{"compound": "Cs2LiVO4", "space_group": "Cmc21", "method": "r2SCAN", "formation enthalpy [eV atom⁻¹]": -2.45}
{"compound": "orthorhombic La₃CoO₆", "space_group": "Cmc2₁", "method": "r²SCAN+U", "formation enthalpy [eV atom⁻¹]": -3.15}
{"compound": "tetragonal AuGaSe₂", "space_group": "P4₂/m", "method": "r²SCAN+rVV10", "formation enthalpy [eV atom⁻¹]": -0.38}
{"compound": "triclinic Co₃Cr₄(PO₄)₆", "space_group": "P1̄", "method": "r²SCAN+U", "formation enthalpy [eV atom⁻¹]": -2.33}
{"compound": "BaBi2Ga2O7", "space_group": "C2", "method": "r2SCAN", "formation enthalpy [eV atom⁻¹]": -1.93}
{"compound": "triclinic Rb₂AgPS₄", "space_group": "P1̄", "method": "r²SCAN+rVV10", "formation enthalpy [eV atom⁻¹]": -0.90}
{"compound": "triclinic ordered Hf₀.₂₅Zr₀.₇₅O₂", "space_group": "P1̄", "method": "r2SCAN", "formation enthalpy [eV atom⁻¹]": -3.76}
{"compound": "trigonal PtP₂O₆F₂", "space_group": "P3̄", "method": "r²SCAN+rVV10", "formation enthalpy [eV atom⁻¹]": -2.00}
{"compound": "delafossite palladium cobalt oxide", "space_group": "R3̄m", "method": "r2SCAN", "formation enthalpy [eV atom⁻¹]": -1.07}
{"compound": "monoclinic NaVO₂F₂", "space_group": "P2₁", "method": "r2SCAN", "formation enthalpy [eV atom⁻¹]": -2.82}
{"compound": "monoclinic Zn(O₂)F₂", "space_group": "P2/c", "method": "r²SCAN+rVV10", "formation enthalpy [eV atom⁻¹]": -1.54}
{"compound": "τ-manganese aluminum", "expt.": "MnAl (phase not stated): formation enthalpy -43.4 kJ/mol", "method": "r2SCAN", "formation enthalpy [eV atom⁻¹]": -0.32}
{"compound": "BaMg2Ga2N4", "space_group": "Cm", "method": "r2SCAN", "formation enthalpy [eV atom⁻¹]": -0.80}
{"compound": "rhombohedral Cs₂LiScCl₆", "space_group": "R3̄m", "method": "r²SCAN+rVV10", "formation enthalpy [eV atom⁻¹]": -2.47}
{"compound": "SmPtP", "space_group": "P-6m2", "method": "r2SCAN", "formation enthalpy [eV atom⁻¹]": -1.52}
{"compound": "monoclinic TiV₂O₆", "space_group": "Cm", "method": "r²SCAN+U", "formation enthalpy [eV atom⁻¹]": -2.65}
{"compound": "monoclinic Ag₂CuPtO₄", "space_group": "P2/m", "method": "r2SCAN", "formation enthalpy [eV atom⁻¹]": -0.50}
{"compound": "La11V12O36", "space_group": "P1", "method": "r²SCAN+U", "formation enthalpy [eV atom⁻¹]": -3.21}
{"compound": "monoclinic seleninyl difluoride", "space_group": "P2₁", "method": "r²SCAN+rVV10", "formation enthalpy [eV atom⁻¹]": -1.39}
{"compound": "triclinic Mo₂Si₄O₇(PO₄)₄", "space_group": "P1̄", "method": "r²SCAN+U", "formation enthalpy [eV atom⁻¹]": -2.59}
{"compound": "monoclinic Sr₄Zr₄O₁₁", "space_group": "Pm", "method": "r2SCAN", "formation enthalpy [eV atom⁻¹]": -3.41}
{"compound": "LiSrPO4", "space_group": "P61", "method": "r2SCAN", "formation enthalpy [eV atom⁻¹]": -2.93}
{"compound": "Ga2VO4", "space_group": "Imma", "method": "r²SCAN+U", "formation enthalpy [eV atom⁻¹]": -2.17}
{"compound": "tetragonal LiBaZr₂F₁₁", "space_group": "I4/m", "method": "r2SCAN", "formation enthalpy [eV atom⁻¹]": -4.02}
{"compound": "AgHg2InS4", "space_group": "Cm", "method": "r²SCAN+rVV10", "formation enthalpy [eV atom⁻¹]": -0.36}
{"compound": "trigonal Bi₄In₂S₉", "space_group": "P3̄c1", "method": "r²SCAN+rVV10", "formation enthalpy [eV atom⁻¹]": -0.50}
{"compound": "hexagonal bismuth orthophosphate", "space_group": "P3₁21", "expt.": "BiPO4 (monoclinic, P21/c): formation enthalpy -2.026 eV/atom", "method": "r2SCAN", "formation enthalpy [eV atom⁻¹]": -2.08}
{"compound": "orthorhombic CdVO₃Cl", "space_group": "Pnma", "method": "r2SCAN", "formation enthalpy [eV atom⁻¹]": -2.07}
{"compound": "tetragonal KNaGdNbO₅", "space_group": "P4/nmm", "method": "r2SCAN", "formation enthalpy [eV atom⁻¹]": -2.90}
{"compound": "orthorhombic BaAsF", "space_group": "Cmcm", "method": "r²SCAN+rVV10", "formation enthalpy [eV atom⁻¹]": -2.63}
{"compound": "orthorhombic ordered Ga₀.₂Al₀.₈P", "space_group": "Imm2", "method": "r2SCAN", "formation enthalpy [eV atom⁻¹]": -0.70}
{"compound": "hexagonal InAlO₃", "space_group": "P6₃/mmc", "method": "r2SCAN", "formation enthalpy [eV atom⁻¹]": -2.55}